We ran DFT (PBEsol) on the band of the symmetric C-H stretch of CH2 bonded to two C (mixed with the C-H stretch of CH2 bonded to two C; the lower in wavenumber of 2 such; one mode per cell) at the reacting site after the step O-H* + Ir(EtCp)(cod) → O-Ir(cod)* + EtCpH (cod = 1,5-cyclooctadiene) on (101) surface of α-cristobalite SiO2 with 4.9 Q³ silanols/nm² (1.6 nm² supercell) (remark: such values missed their lab check in r2SCAN+rVV10; another conformer than in r2SCAN+rVV10; the product may have lower forms) and found that its harmonic wavenumber is 2927 cm-1.